Computed values

Ti2WCu4Al (P21/m) by OFR2 (remark: doubtful: it includes the strain energy of another functional's geometry) -> energy of formation -0.03 eV/atom
SnGeSSe3 (P3m1) by r2SCAN+D3(BJ) -> energy of formation -0.31 eV/atom
La4AsTe3 (R-3m) by PET-MAD-S 1.6 (machine-learned potential) -> energy of formation -1.88 eV/atom
Ti2Ru6B (Fm-3m) by PET-MAD-S 1.6 (machine-learned potential) -> energy of formation -0.31 eV/atom
TiRuIr2O8 (Imm2) by MACE-MPA-0 (machine-learned potential) -> energy of formation -1.50 eV/atom
AgAu4Sn (C2/m) by PBEsol -> energy of formation -0.08 eV/atom
Li2In4Bi2Se3S (C2) by r2SCAN -> energy of formation -0.67 eV/atom
Ga2AlAsS3 (Cm) by LDA (remark: doubtful: it includes the strain energy of another functional's geometry) -> energy of formation -0.70 eV/atom
Pd2AuBi4 (R-3m) by HSE06 (remark: doubtful: it includes the strain energy of another functional's geometry) -> energy of formation -0.28 eV/atom
WS3 (P4/nmm) by r2SCAN (remark: doubtful) -> energy of formation -0.15 eV/atom
NbW2S3Se3 (Cm) by MACE-MPA-0 (machine-learned potential) (remark: doubtful: it includes the strain energy of another functional's geometry) -> energy of formation -0.76 eV/atom
Hf2Zn2Ga (P4/mbm) by r2SCAN -> energy of formation -0.33 eV/atom